DFT results

HSE06 on r2SCAN+rVV10 geometries gives barium-doped HfO2 in the polar Pca2_1 phase, Ba on 3.12% of cation sites with compensating V_O on 1.56% of O sites (0% biaxial strain relative to the polar phase's (111) plane, lowest-energy orientation for this phase, one Hf31BaO63 SQS cell) (remark: not checked against measurements) a calculated VBM–CBM gap (counting any defect levels) of 5.58 eV. DFT-r2SCAN gives a primary knock-on silicon atom in Si [Fd-3m, no. 227] (single 24.8 eV recoil along [0.29 0 -1] in a 144-atom cell at 0 K, 4-fold Si coordination, launched 44° from the vector to a bonded neighbour, initial line of flight passing 1.4 Å from the Si atom 4.3 Å ahead) (remark: not checked against measurements) a trajectory's peak potential energy above that of the defect-free crystal of 19.86 eV. r2SCAN-D4//ωB97X-D3(BJ) gives the process Si(SiCl3)Cl(g) + e⁻ → Si(SiCl3)(g) + Cl⁺(g) + 2e⁻ (remark: not checked against measurements) a thermochemical threshold at 0 K of 17.11 eV. r2SCAN-D4//ωB97X-D3(BJ) predicts that dissociative electron capture by gaseous SiClI to give SiI + Cl⁻ (remark: not checked against measurements) has a thermochemical threshold at 0 K of 0.71 eV. HSE06 on r2SCAN geometries predicts that an In atom (bonded to 5 O at 2.09 to 2.18 Å) in a-InGaZnO4 (low density, 4.75 g/cc) (no defects, quench #6) (remark: such values missed their lab check, which had only other elements; a learned potential made the glass) has a nuclear quadrupole interaction constant C_Q(¹¹⁵In) of 124 MHz. LAK on r2SCAN geometries predicts that an O atom (bonded to 3 In and 1 Zn; 3.96 Å from the defect) at interstitial H (charge +1; as a hydroxyl; nearest metals Zn at 2.3 Å, Zn at 2.3 Å, In at 2.6 Å, Ga at 2.8 Å and In at 3.0 Å) in amorphous multicomponent oxide with In, Ga and Zn cations in a mole ratio of 2:1:1 (remark: such values missed their lab check; a learned potential made the glass) has a C_Q (e²qQ/h) of ¹⁷O of -2.74 MHz. r2SCAN ΔSCF on r2SCAN+rVV10 geometries gives a surface Mg atom (bonded to 6 O; 1.1 Å below the surface's top heavy atom; one of 12 alike) of hydroxylated MgO(111) (13.1 bridging OH/nm²) (remark: its calibration, in a metal, may not carry over) a binding energy Eb of the magnesium 2p3/2 level with respect to the vacuum level on a scale anchored to one measured peak of 51.65 eV. transition-state theory on r2SCAN+rVV10 gives isopropoxodimethylaluminium adsorbed on a full inhibitor layer of aniline (bound by aniline → C6H6N* + ½ H2; 2.0 per nm²), less one molecule per cell, on clean W(110) (1.48 nm² periodic slab model) (remark: not checked against measurements; with estimated vibrations) an Arrhenius activation energy of molecular desorption at 250 °C of 2.71 eV, a log10 of the frequency factor for molecular desorption in s⁻¹ at 250 °C of 19.9, a lg(k_des/s⁻¹), molecular desorption, T = 150 °C of -12.4, a lg(k_des/s⁻¹), molecular desorption, T = 250 °C of -6.2 and a lg(k_des/s⁻¹), molecular desorption, T = 350 °C of -2.1. PBE0-D3(BJ)//ωB97X-D3(BJ) gives the gas-phase dissociative ionization e⁻ + nBuSH → nBu⁺ (rearranged) + SH + 2 e⁻ (parent molecule: 1-butanethiol) (remark: not checked against measurements) a thermochemical threshold at 0 K of 10.12 eV. PBEsol on r2SCAN+rVV10 geometries predicts that a shorted capacitor of tetragonal (P4mm) BaTiO3 (001) between Rh(001) electrodes (17 cation planes thick, ending in TiO2, fcc Rh strained to fit the film, abrupt single-domain model) (remark: the same calculation in r2SCAN+rVV10 missed its lab check; carriers spilled into the film in r2SCAN+rVV10, so barriers and fields reflect a pinned band edge, not the interface; includes any change in the interface's bonding) has an n-type SBH difference between polarization states (away from minus toward the electrode) of 0.54 eV. RPBE ΔSCF on r2SCAN+rVV10 geometries gives a surface Al atom (bonded to 6 Ni and 4 Al, and to N of the adsorbate; level with the adsorbate-free surface's top heavy atom) beside intact adsorbed Co(CO)3(NO) on clean NiAl(110) (adsorbed at a surface density of 1.08 × 10¹⁴ per cm²) (remark: its lab check passed, but had no case like this; its calibration, in a metal, may not carry over) a BE(Al 2p3/2) relative to the Fermi edge with single-line experimental calibration of 72.48 eV. DFT-r2SCAN gives an O vacancy with added N near the interface of amorphous HfO2 on amorphous InGa3Zn2O8 (0.1 Å into the amorphous HfO2 from interface 2) (remark: one site in one model; a metastable level in HSE06; the glass itself may hold the carrier; includes a wider rearrangement of the stack; its depth differs with its charge; the same calculation in HSE06 missed its lab check) a Fermi level above the amorphous InGa3Zn2O8 VBM at which charge states +4 and +3 have equal formation energy of 1.11 eV. rev-vdW-DF2//r2SCAN+rVV10 predicts that adsorbed SiHCl3 on unpassivated Ge(100) with a p(2×2) buckled-dimer reconstruction (coverage 0.78 × 10¹⁴ cm⁻², molecular state) (remark: the same calculation in r2SCAN+rVV10 missed its lab check; at best metastable, as a reacted form is lower in r2SCAN+rVV10) has an adsorption energy (negative if bound) of -0.41 eV. transition-state theory on rev-vdW-DF2//r2SCAN+rVV10 (no better than guessing on published processes) predicts that the initial uptake of tetrakis(dimethylamido)hafnium after the inhibitor hexamethyldisilazane (100 Pa; a layer with a one-molecule gap in each cell wherever it stays) on bare W(110) versus amorphous Si3N4 with 4.3 NH2 and 4.3 NH per nm² (partial pressure of the precursor: 10 Pa) (remark: this method missed its lab check on sticking probabilities; first steps on ideal surfaces, not a film's selectivity; one patch of a glass that a learned potential made; the slab has a lower form; this approach missed its lab check on selectivity) has an orders of magnitude by which uptake on W(110) is faster than on Si3N4 at 150 °C of 3.1, an orders of magnitude by which uptake on W(110) is faster than on Si3N4 at 250 °C of 2.7 and an orders of magnitude by which uptake on W(110) is faster than on Si3N4 at 350 °C of 2.2. PBEsol on r2SCAN+rVV10 geometries predicts that a free-standing (001) film of 6 cation layers cut from polar orthorhombic (Pca21) ZrO2 (polar axis c, with 1 × (O replaced by 2 F) on each face per 27 Å² cell, faces named by its polarization as cut) (remark: not checked against measurements) has a relative energy of the parent bulk polymorph, referenced to bulk monoclinic P21/c of 52.3 meV per cation. DFT-r2SCAN predicts that a Ga atom (neighbours O at 1.88, 1.88, 1.91, 2.02 and 2.12 Å; nearest metal Ga at 2.98 Å; 2.51 Å from the defect) at interstitial H (charge 0; as H on metal; nearest metals Ga at 1.8 Å, Ga at 2.5 Å, Ga at 2.5 Å, Ga at 2.8 Å and Ga at 3.0 Å) in non-crystalline Ga2O3 (remark: a learned potential made the glass; this method's Ga and In couplings were 30 to 70% too small in two measured radicals; the isotropic part lacks core polarization; this form is never the stable one in HSE06) has a ⁶⁹Ga isotropic HFC constant of -34.9 MHz, a smallest-magnitude principal value of the ⁶⁹Ga hyperfine tensor of -33.8 MHz, a ⁶⁹Ga hyperfine principal value (intermediate in magnitude) of -35.0 MHz and a largest-magnitude principal component of the gallium-69 hyperfine interaction of -35.8 MHz.